| Formula | Space group | System | Functional | Result | experiment |
|---|---|---|---|---|---|
| Rb3PO4 | Pmmn | - | hybrid DFT (HSE06) | theoretical smallest direct band-gap energy Eg,dir 5.55 eV; theoretical electronic band gap Eg with SOC included 5.55 eV | - |
| ThScBi(112) | I4/mmm | - | r2SCAN+rVV10 | E_surf 1.13 J/m2 | - |
| Re5Al8 | I4/mmm | - | DFT (r2SCAN) | modulus of elasticity in shear 95 GPa; Young modulus 245 GPa | - |
| InBO3 | P63/m | - | DFT (r2SCAN) | modulus of elasticity in shear 60.4 GPa; Young modulus 162 GPa | - |
| LaO(NO3) | P-62c | - | hybrid DFT (HSE06) | theoretical energy gap 3.24 eV | - |
| Li3MnAu4Sn4 | P-43m | - | DFT (r2SCAN) | net magnetization 0.33 Bohr magnetons per atom | - |
| wurtzite ZnO | P6_3mc | - | hybrid DFT (HSE06) | theoretical smallest direct band-gap energy Eg,dir 2.55 eV | band gap = 3.3 eV (adamantine, 300 K) |
| ZrMnNi4 | F-43m | - | DFT (r2SCAN) | average vacancy-set energy 1.83 eV | - |
| KCaLaF6 | Cmcm | - | hybrid DFT (HSE06) | theoretical energy gap 9.09 eV | - |
| La4Si2PO8Cl | Pnma | - | r2SCAN+rVV10 | K0 93 GPa | - |
| ScPaHf23Si7O64 | P-42m | - | DFT (r2SCAN) | theoretical energy gap 4.08 eV | - |
| BaGa4O7 | P6_3/m | - | hybrid DFT (HSE06) | theoretical energy gap 4.90 eV | - |
| Fe3C | P6322 | - | OFR2 | net magnetization 1.54 Bohr magnetons per atom | Fe3C (cementite, Pnma): saturation moment per atom = 1.2 μB (291 K, average per Fe atom at 18 C) |
| SrCu9Si4 | I4/mcm | (301) surface | DFT (r2SCAN) | E_surf 1.55 J/m2 | - |
| Hf2Mn4Si5 | Ibam | - | DFT (r2SCAN) | net magnetization 0.00 Bohr magnetons per atom | - |
| Hg2AlBr5 | C2221 | - | HSEsol | net magnetization 0.00 Bohr magnetons per atom | - |